First-principles data

When the reaction O-BiCl2* + Sb(SiMe3)3 → O-BiCl(Sb(SiMe3)2)* + SiMe3Cl (ligand swap with a co-reactant; following O-H* + BiCl3 → O-BiCl2* + HCl; the grafted Bi is bonded to one O of the surface) on α-cristobalite SiO2(101) with 4.9 single silanols per nm² (1.63 nm² cell) is calculated with HSE06-D3(BJ)//r²SCAN+rVV10 (remark: not checked against measurements), the adsorption energy prior to reaction, negative for binding is -1.41 eV, the reaction energy from separated reactants to separated products is -1.10 eV, the ΔE_rxn from the separated reactants to the adsorbed products, prior to desorption is -1.43 eV and the desorption energy E_des (gaseous product) is 0.34 eV.

We ran transition-state theory on rev-vdW-DF2//r²SCAN+rVV10 on the reaction O-H* + GaMe3 → O-GaMe2* + CH4 (first ligand exchange) on hydroxylated m-HfO2(-111) surface bearing 2.3 terminal and 2.3 bridging OH plus 2.3 H2O per nm² (1.31 nm² cell) (remark: r2SCAN+rVV10 missed its lab check on barriers; other bonds change too) and found that its log10(k/s⁻¹) from the adsorbed state at 100 °C is 6.2, its log10(k/s⁻¹) from the adsorbed state at 200 °C is 7.7, its log10(k/s⁻¹) from the adsorbed state at 300 °C is 8.7 and its log10(k/s⁻¹) from the adsorbed state at 400 °C is 9.4.